CoCl2(10-14), reaction Co* + N2H4(g) → Co(N2H4)* at a top Co atom (originally bonded to 5 Cl), 1.49 nm² cell by ωB97M-V//r²SCAN+rVV10 (remark: not checked against measurements) -> ΔE_uptake of the ligand -1.20 eV
rearranged fluorinated m-HfO₂(1̄11) with surface F, after HF adsorption to a coverage of 1.5 nm⁻², 1.31 nm² cell by r²SCAN+rVV10 (remark: a rebuilt layer, which a real surface needn't reach) -> average Bader charge on added H atoms coordinated to 1 O 0.66 e, d(H-O), mean for added H bonded to 1 O 0.980 Å
InAlP2 (P-4m2) with Zn on 3.12% of the In sites (3.4×10²⁰ cm⁻³), ordered alloy, periodic array of neutral dopants, at the undoped r2SCAN lattice, no spin-orbit coupling by r²SCAN (remark: not checked against measurements) -> VBM shift upon doping, with host-core alignment 0.046 eV, valence-band-edge spectral weight after doping 96 %, Zn character of the VBM 1.8 %, host-core-aligned shift of the conduction band minimum (CBM) with doping 0.033 eV, spectral weight PKm(k) of the conduction band edge state 100 %, percentage contribution of zinc to the conduction band minimum (CBM) 0.5 %
bare (100) surface of MgO, ordered monolayer of the thiol C6H6S (R-SH → RS* + H*, R = phenyl, H* on a surface anion), 3.25 molecules per nm², 2 per cell by rev-vdW-DF2 (remark: this kind of calculation missed its lab check; such tilts were far too large; protons moved, so the layer isn't quite the equation's product) -> mean chain tilt from the substrate normal 63 °
reaction 1/3 [CuI]3(g) + 1/2 H2(g) → Cu(s) + HI(g) by RPBE//rev-vdW-DF2 (remark: this method missed its lab check, putting depositions too far uphill) -> electronic energy change of the reaction, ΔE 0.36 eV, reaction free energy ΔG(T = 200 °C, pi = 1 bar for each gas) 0.28 eV, reaction free energy ΔG(T = 300 °C, pi = 1 bar for each gas) 0.27 eV, reaction free energy ΔG(T = 400 °C, pi = 1 bar for each gas) 0.25 eV
Si at the Cu/β-Si₃N₄ coincidence phase boundary, (111) plane of Cu against (0001) plane of β-Si₃N₄, one solute atom per 0.50 nm², matched at 9:1 surface cells, rotated by 0°, Si3N4 strained by -0.3% and -0.3% by RPBE (remark: the same calculation in r2SCAN missed its lab check; an idealized interface, with no sites tried inside the Si3N4; the fracture surfaces are metastable; the conductor would break within itself first; includes a transfer of charge that parted faces wouldn't have) -> Δ(2γ_int) per solute atom in the Rice-Wang model, solute on the Si₃N₄ fracture surface (negative = embrittling) -0.03 eV
silicon-I, Liᵢ–Au_{Si} center, charge 0, spin 1, about C3v symmetry, nucleus: Si with 4 Si at 2.35 to 2.36 Å, 3.84 Å from the atom with the most spin, mean of 6 alike by DD-PBE0 on HSE06 geometries (remark: the ground state is unsure) -> spin density integrated over the atom's Voronoi cell 0.037 electrons
initially clean wurtzite ZnO(101̄0) surface after adsorption of 4.5 H atoms per nm², 1.34 nm² cell by r²SCAN+rVV10 -> valence band maximum of the slab's upper half relative to vacuum -6.54 eV, conduction band minimum of the slab's upper half relative to vacuum -4.89 eV
In-Ga-Zn oxide (amorphous, 1:4:1 metal atomic ratio), Ga atom (bonded to 4 O; 3.83 Å from the defect) at interstitial H (charge +1; as a hydroxyl; nearest metals Zn at 2.5 Å, Ga at 2.5 Å, Ga at 2.6 Å, Zn at 2.6 Å and Ga at 2.7 Å) by r²SCAN (remark: not checked against measurements; a learned potential made the glass; without the cell's charged background, about 0.2 eV higher per unit of positive charge; with the core hole its sign may differ) -> initial-state Ga 1s core-level shift (CLS) from the mean Ga binding energy in the defect-free film -0.16 eV, initial-state Ga 1s core-level shift (CLS) from the same atom's binding energy in the pristine structure -0.08 eV
a-In-Zn-O (cation ratio In:Zn = 1:2), In atom (bonded to 5 O; 3.09 Å from the defect) at an O vacancy with one H 4.2 Å away (charge -1; as H on metal; the missing O was bonded to 2 In and 2 Zn; the metals nearest to the vacant site are In at 1.6 Å, Zn at 2.0 Å, Zn at 2.5 Å, In at 3.1 Å and Zn at 3.3 Å) by r²SCAN (remark: not checked against measurements; a learned potential made the glass; it may ionize in a larger cell; metals trap two of the electrons, and in HSE06 such forms are almost never as stable as charge +1; without the cell's charged background, about 0.2 eV higher per unit of positive charge; with the core hole its sign may differ) -> initial-state In 1s core-level shift (CLS) from the mean In binding energy in the defect-free film -0.23 eV, initial-state In 1s core-level shift (CLS) from the same atom's binding energy in the pristine structure -0.16 eV
cubic scandia (No. 206), Nᵢ defect, in the growth that favours it most, with chemical potentials relative to the elements of -1.03 eV for N by r²SCAN with HSE06 band edges (remark: a lower state may be missing; not checked against measurements) -> formation energy at the VBM for charge state +3 0.78 eV, formation energy at the VBM for charge state +2 1.57 eV, formation energy at the VBM for charge state +1 3.44 eV, formation energy at the VBM for charge state 0 5.42 eV, formation energy at the VBM for charge state -1 8.19 eV, formation energy at the VBM for charge state -2 12.03 eV
SiH₃CH₃(ads) → SiH₂CH₃(ads) + H(ads) on Si-terminated IrSi(011), axes b < a < c, at an F precoverage of 5.1 nm⁻², 1.57 nm² cell by r²SCAN+rVV10//rev-vdW-DF2 (remark: the same calculation in rev-vdW-DF2 missed its lab check on clean surfaces' barriers) -> reverse activation energy relative to the separately adsorbed products 2.00 eV
Hf on Si's site near the interface of monoclinic HfO2(001) on amorphous SiO2, 6.3 Å into the amorphous SiO2 from interface 2, at a site bonded to 4 O by HISS (remark: one site in one model; shallow levels aren't counted) -> stable charge across the gap of monoclinic HfO2 0.00 e
a regular Ge-O bond near the interface of GeO2 on Ge(001), 1.4 Å into the amorphous GeO2 from interface 1, total charge 0, reaction: among the atoms of Ge-O + H2O, a step that breaks Ge-O and O-H and forms Ge-O and O-H by HSE06 + transition-state theory with a kT/h prefactor (remark: one path at one site in one model; a more direct path may be much lower; more than one step, with one saddle converged; not checked against measurements) -> decadic logarithm of the forward rate constant in 1/s, corrected for zero-point energy, at 125 °C 5.9, decadic logarithm of the forward rate constant in 1/s, corrected for zero-point energy, at 400 °C 9.0, common logarithm of the zero-point-corrected back-reaction rate in s⁻¹ at 125 °C 9.7, common logarithm of the zero-point-corrected back-reaction rate in s⁻¹ at 400 °C 11.2
Ag_Mo in MoSi₂(101̄1) (hexagonal, Si termination, site depth 2.4 Å) by RPBE on rescaled rev-vdW-DF2 geometries (remark: the same calculation in rev-vdW-DF2 missed its lab check on pure metals; metastable, as a structure with a displaced host atom lies lower) -> substitutional formation energy E_form (Ag supplied by solid silver, Mo removed to solid molybdenum) 2.87 eV, E_segr from a like site at 4.6 Å depth to this site (negative if exothermic) -0.58 eV
alpha-aluminum oxide, Y_{Al}–C_{Al} center, in its lowest form at each charge by DD-r²SCAN (remark: not checked against measurements) -> E(-/0) - E_VBM 6.18 eV, linear pressure coefficient of ε(0/-1) − E_VBM 11 meV/GPa, rate of change with pressure of EC − ET for the (0/-1) level 40 meV/GPa
CH₂CH₂OH adsorbate on Rh(111) with a preadsorbed Me-amd density of 2.5 nm⁻², 1.57 nm² cell, Me-amd: N,N'-dimethylacetamidinate by rev-vdW-DF2 (remark: this method missed its lab check on clean surfaces) -> formation energy relative to CH₄(g), H₂O(g) and H₂(g) 1.52 eV
hydroxylated α-cristobalite SiO₂(101) (single silanols, 4.9 OH/nm²), band of the C-C stretch of CH bonded to two C and Hf (mixed with the bend of CH bonded to two C and Hf; C-C stretch of CH3 bonded to C; the highest in wavenumber of 3 such; 2 modes per cell) at the reacting site after the step O-H* + Hf(MeCp)2Me(OMe) → O-Hf(MeCp)2Me* + MeOH, 1.6 nm² cell by r²SCAN+rVV10 (remark: not checked against measurements; the product may have lower forms) -> surface-normal component of the infrared intensity per cell 1.6 km/mol
B at the [1̄11] Σ13 (431) symmetric tilt grain boundary in bcc W, one solute atom per 1.02 nm² by RPBE (remark: the same calculation in r2SCAN missed its lab check) -> minimum segregation energy over all sites, relative to an interstitial site in bulk W (negative if bound) -2.99 eV
zinc-blende aluminum arsenide, O_{As}–O_{As} center, charge +2, C2v symmetry, local vibrational mode: the highest of 10 found about its light atoms, shared by the defect's O and O by r²SCAN (remark: further local modes may be missing) -> ω_harm 504 1/cm, harmonic wavenumber for a supercell of 64 lattice sites with single-k-point sampling 504 1/cm, harmonic vibrational wavenumber after ¹⁶O → ¹⁸O substitution of both defect O atoms 482 1/cm
A-lanthana, F_{O} defect, on the O site with 6 La neighbours at a mean 2.73 Å, net spin 1 μB at charge 0 and 0 μB at charge -1, in a metastable form at charge -1 by HSE06 (remark: such barriers missed their lab check, and real ones can be far lower) -> classical electron capture barrier at charge 0 from the configuration coordinate diagram 0.07 eV
Sr/Nb co-substituted Pca2₁ HfO₂ (Sr on 3.12% of cation sites, Nb on 6.25% of cation sites), stress-free, one quasi-random Hf29Nb2SrO64 cell, uniform polarization reversal with the polar and spacer layers swapping roles by r²SCAN+rVV10 (remark: not checked against measurements; another path to the same state is lower) -> energy barrier for polarization reversal 78.3 meV per formula unit
a 2-atom Ni cluster on bare RuO2(110), lowest heaped or upright form by PBEsol (remark: the slab's magnetism may be an artefact) -> minimum intra-cluster Ni-Ni bond length 2.13 Å, min. distance to a surface oxygen atom 1.84 Å, Bader net charge on the supported cluster (positive = electron-deficient) 0.61 e, Hirshfeld net spin population N↑ − N↓ of the cluster 1.8 Bohr magnetons, cluster–support adhesion energy, E_adh (gas-phase cluster fixed in the adsorbed geometry as reference, positive for binding) 2.87 eV
WN (tungsten mononitride) (No. 221), Br at a vacancy trap on the W sublattice, Br next to 3 W and 7 N, host N displaced off the lattice sites, including the vacancy's formation, Br taken from HBr with release of H2, removed W referred to the pure element by r²SCAN (remark: not checked against measurements) -> solution energy without ZPE correction 5.26 eV, solution energy E_sol including zero-point energy 5.27 eV